Calculated properties

HgZn2Se3 (space group Cc), (010) surface, 12.3 Å film | r²SCAN+rVV10 (remark: doubtful: it includes the strain energy of another functional's geometry) | surface energy: 0.42 J/m2
Mg₃Nb₆O₁₁ (space group P3̄m1, #164), Mg-site Rh (Rh_Mg) (4-fold site), site fraction 1/6 | vdW-DF-cx | theoretical gap between filled and empty levels: 0.037 eV
Na3LaCl6 (space group R-3), (11-20) surface, 3.5 Å film | DFT (r2SCAN) | ionization energy: 7.44 eV
Ru2ZnAl3 (space group P4/mmm) | DFT (r2SCAN) | lattice constant a: 3.104 Å | lattice constant c: 8.498 Å | density: 7.066 g/cm³ | mean distance to the nearest neighbour: 2.566 Å | shortest distance between two atoms: 2.518 Å
Hf₂N₅Ti₂V (space group R3̄m, #166) | HSE12 | density of states within about 0.4 eV of the Fermi level: 0.344 states/eV per atom
CrIr (space group P4/mmm, #123), (101) surface plane, 8.6 Å thin film | WC | work function: 5.19 eV
ilmenite-type zinc metatitanate (space group R3̄, #148), Ti-site Ir (Ir_Ti), 12.5% Ir substitution | mBJ | net spin moment of the cell: 1 μB | largest spin moment on one atom: 0.781 μB
Br₃InMg (space group Pnma, #62) | PET-OMAD-S (machine-learned potential) | energy of formation: -1.26 eV/atom